First-principles data

Calculations on Si-for-Ti substitution at the Σ = 5 (310)[001] symmetric tilt GB in rock-salt-structured TiN (one solute atom per 0.57 nm²) with RPBE (remark: not checked against measurements) yield an energy change on moving the solute from a substitutional site in bulk TiN to the most stable segregation site of -0.30 eV.